Calculated properties

Crystal; Symmetry; Case; Method; a-axis lattice constant [Å]; Cell parameter along the c axis [Å]; Average of the 3 shortest interatomic distances from the doping site [Å]; Relative change in volume per atom [%]
WHfS2Te2; P3m1; Sb_{Te} center (next to 3 W), site fraction 1/8; rVV10; 3.547; 13.36; 2.836; 0.251